First-principles data

| compound | space group | theory | result |
|---|---|---|---|
| AlCuPt2 | I4/mmm | r²SCAN | G-modulus 81.3 GPa; elastic modulus (E) 217 GPa |
| CsRa4B3N6 | Im-3m | r²SCAN | total magnetic moment per atom 0.00 Bohr magnetons per atom |